First-principles data

Formula  Symmetry  Method  net magnetic moment μ [Bohr magnetons per atom]
Cs2CrSe2  Ibam  PBE  0.00
KAgPdO$_2$  Cmcm  HSE06  0.00